Simulation summary

Q: What does PET-OMAD-S (machine-learned potential) give for orthorhombic Hf5ZrC2P2 (Amm2)?
A: The volume per atom is 16 Å3/atom.

Task: estimate the PBEsol result for neutral antisite vanadium on the tellurium sublattice (next to 1 Ag and 2 V) in monoclinic SrAgVTe3 (P21/m) (simulation box of 24 atoms).
Answer: electronic density of states near the Fermi level (within about 0.4 eV) 0.496 states/eV per atom, degree of spin polarisation around E_F 95.27 %, total spin moment per cell 13 Bohr magnetons and highest spin magnetic moment among all atomic sites 2.765 Bohr magnetons

Q: What does HISS give for the (100) surface plane of orthorhombic BaZnO2 (barium zincate) (Pna21) (15.8-Å-thick slab)?
A: The calculated E_g is 3.5 eV.

Q: What does PBEsol give for a (001)-oriented tetragonal RhAu8 surface (I4/mmm) (8.1-Å-thick slab)?
A: The workfunction is 5.3 eV.